{"formula": "Ca₂Si₅N₈", "sg": "Cc, no. 9", "xc": "r2SCAN", "theoretical band gap [eV]": 3.80, "experiment": "optical gap = 4.44 eV (monoclinic)"}
{"formula": "Cu₅(NH₃)₄(CN)₆", "sg": "P2₁/c, no. 14", "xc": "HSE06", "theoretical band gap [eV]": 3.02}
{"formula": "Sn₂Sb₂Te₄S", "sg": "P3̄m1, no. 164", "xc": "HSE06", "theoretical band gap [eV]": 0.34}
{"formula": "Cr3S4-type FeTi₂S₄", "xc": "r2SCAN", "theoretical band gap [eV]": 0.00}